First-principles data

- the reaction Ru(C2H5)* → Ru(CH3CH)* + H* on Ru(10-11): harmonic transition-state theory on RPBE//rev-vdW-DF2 log10 of the forward rate constant in s⁻¹ (200 °C) 3.1, log10 of the forward rate constant in s⁻¹ (300 °C) 4.7, log10 of the forward rate constant in s⁻¹ (400 °C) 5.7, log10 of the backward rate constant in s⁻¹ (300 °C, per site at unit coverages) 6.4
- clean Si(001)-2×1, band of the symmetric Ge-H stretch of GeH3 bonded to Si (one mode per cell) at the reacting site after the step GeH4(g) → GeH3* + H* (at the two atoms of one dimer (bare Si and bare Si)), 2.4 nm² cell: rev-vdW-DF2 (remark: not checked against measurements; the product may have lower forms) infrared intensity (per cell, field normal to the surface) 19 km/mol
- AlCl2⁺ + Cl + 2e⁻ channel in electron ionization of gaseous AlCl3: B2GP-PLYP-D3(BJ)//ωB97X-D3(BJ) (remark: not checked against measurements) thermochemical threshold energy at 0 K 12.69 eV
- bare TiN(100) surface relative to an amorphous Si3N4 surface with NH2 and NH densities of 4.3 and 4.3 nm⁻², initial uptake of (2,4-dimethylpentadienyl)(ethylcyclopentadienyl)ruthenium after the inhibitor butanethiol (100 Pa; a full layer wherever it stays), partial pressure of the precursor: 10 Pa: transition-state theory on optB88-vdW//r2SCAN+rVV10 (no better than guessing on published processes) (remark: r2SCAN+rVV10 missed its lab check on sticking probabilities; first steps on ideal surfaces, not a film's selectivity; one patch of a glass that a learned potential made; the slab has a lower form; this approach missed its lab check on selectivity; uptake on Si3N4 may be too low; uptake on TiN(100) is rough) log10 of the uptake rate on TiN(100) over that on Si3N4 (250 °C) -62.1, log10 of the uptake rate on TiN(100) over that on Si3N4 (350 °C) -53.1